DFT results

- bare Cu(111) versus amorphous SiO2 with 4.1 OH per nm², initial uptake of (cyclopentadienyl)tris(dimethylamido)hafnium after the inhibitor pivalic acid (100 Pa; a layer with a one-molecule gap in each cell wherever it stays), precursor at 10 Pa: transition-state theory on rev-vdW-DF2//r2SCAN+rVV10 (no better than guessing on published processes) (remark: this method missed its lab check on sticking probabilities; first steps on ideal surfaces, not a film's selectivity; one patch of a glass that a learned potential made; the slab has a lower form; this approach missed its lab check on selectivity; uptake on Cu(111) is rough; uptake on SiO2 is rough) log10 of the uptake rate on Cu(111) over that on SiO2 (150 °C) -4.7